First-principles data

1. HgTa2O6 (Imm2): DD-PBE0 calculated E_g 3.36 eV
2. BaCu2O2 (I41/amd): LC-ωPBE calculated E_g 7.54 eV